Calculated properties

Ir2In3 (P-3m1, no. 164) was studied in HSE, where its calculated band gap equals 0.00 eV.
Arsenic incorporated on the phosphorus sublattice (AsP) in Mo3P (trimolybdenum phosphide) (C2, no. 5) (1 out of 8) was studied in GGA-PBEsol, where its substitution energy equals 1.42 eV.
Within r2SCAN+SOC, the (10-11) surface of YSi2 (yttrium disilicide) (P6/mmm, no. 191) (13.1 Å thick film) is found to have a calculated band gap of 0.00 eV. In the lab, bulk YSi2 (phase not stated) shows a band gap of 0 eV (metallic, no gap).
Within GGA-PBEsol, La4SiP2Se (P-1, no. 2) is found to have a density of states within about 0.4 eV of the Fermi level of 0.360 states/eV per atom.
Within HSE, a neutral Hf vacancy in Hf4SnGe (P4/mcc) (24-atom cell, from the pure elements) (remark: doubtful: it includes the strain energy of another functional's geometry) is found to have a formation energy of 4.04 eV.
Within mTASK, Al4CO4 (aluminum tetraoxycarbide) (Cmc21, no. 36) is found to have a calculated widest gap near the Fermi level of 6.414 eV and a calculated gap between filled and empty levels of 6.414 eV.
Mg4PtPdGe2(11-20) (P-6m2, no. 187) (6.6 Å thick film) was studied in r2SCAN+SOC, where its work function equals 4.11 eV.
Within optB88-vdW, Ba2TiSe4(1 0 0) (I4/mmm, no. 139) (9.8 Å thick film) is found to have an electron affinity of 4.19 eV.